Simulation summary

Task: estimate the mBEEF result for Al substituting for In in In3Se4 (P-43m) (8.33% Al) (remark: doubtful).
Answer: DOS near E_F (about ±0.4 eV) 0.358 states/eV per atom

Task: estimate the PET-OMat-S (machine-learned potential) result for Co₅Pt₂Ni (R3m).
Answer: formation enthalpy 0.06 eV/atom

Q: What does BLYP+D3 give for a neutral Cd interstitial (Cdᵢ) in K₂CdAsH (P2₁/m) (30-atom simulation cell, with respect to the elemental phases) (remark: doubtful: it includes the strain energy of another functional's geometry)?
A: The E_form is 1.21 eV.

Task: estimate the LDA result for a neutral Mo vacancy in Mo2P3 (P-6m2) (35-atom cell, P-rich) (remark: doubtful: it includes the strain energy of another functional's geometry).
Answer: E_form 2.53 eV

Q: What does LAK give for Sb on the S site (Sb(S)) in sulfur trioxide (P2₁/c) (1/8 substitution)?
A: The net magnetic moment of the simulation cell (spin only) is 1 μ_B and the largest local magnetic moment (spin contribution) is 0.760 μ_B.

Task: estimate the MACE-MPA-0 (machine-learned potential) result for Li4NpO5 (I4/m).
Answer: K_0 80 GPa

Q: What does HISS give for a neutral vacant N site (Va(N)) (next to 3 Ca and 3 Nb) in Ca₄HfNb₃N₈ (R-3m) (32-atom supercell)?
A: The DOS near E_F (about ±0.4 eV) is 0.241 states/eV per atom.

Q: What does BLYP give for the (10-11) face of hcp aluminum (thickness t = 15.3 Å)?
A: The DOS near E_F (about ±0.2 eV) is 0.402 states/eV per atom.

Task: estimate the r2SCAN result for Mn on the Ni site (Mn(Ni)) in CuNiIrS₄ (Imma) (1/4 substitution) (remark: doubtful: the cell isn't fully relaxed).
Answer: DOS near E_F (about ±0.4 eV) 0.429 states/eV per atom, degree of spin polarisation around E_F 19.66 %, net magnetic moment of the simulation cell (spin only) 3.256 μ_B and largest local magnetic moment (spin contribution) 3.266 μ_B

Q: What does LDA give for Hg on the In site (Hg(In)) (site 2 of 2) in Y₃InO₆ (R-3) (1/4 substitution)?
A: The net magnetic moment of the simulation cell (spin only) is 1 μ_B and the largest local magnetic moment (spin contribution) is 0.159 μ_B.

Task: estimate the MACE-MPA-0 (machine-learned potential) result for lead metastannate (I4/mcm).
Answer: formation enthalpy -1.53 eV/atom

Task: estimate the r²SCAN+rVV10 result for FrAgS (Cmcm).
Answer: average electron effective mass 0.37 m0

Q: What does r²SCAN-L give for a neutral vacant Li site (Va(Li)) (site 2 of 3) in Li₅CuO₄ (C2/m) (40-atom supercell)?
A: The net magnetic moment of the simulation cell (spin only) is 1 μ_B and the largest local magnetic moment (spin contribution) is 0.164 μ_B.

Task: estimate the PBEsol result for Cd on the In site (Cd(In)) in Mg₆In₂Ga (P-62m) (1/6 substitution) (remark: doubtful).
Answer: DOS near E_F (about ±0.4 eV) 0.322 states/eV per atom

Task: estimate the r²SCAN+D3(BJ)+SOC result for Hf on the Zr site (Hf(Zr)) in L12 ZrRh₃ (1/8 substitution).
Answer: DOS near E_F (about ±0.4 eV) 0.843 states/eV per atom

Q: What does LDA give for a neutral In interstitial (Inᵢ) in In₅AlAs₅Sb (P3m1) (36-atom simulation cell, with respect to the elemental phases) (remark: doubtful: it includes the strain energy of another functional's geometry)?
A: The E_form is 1.83 eV.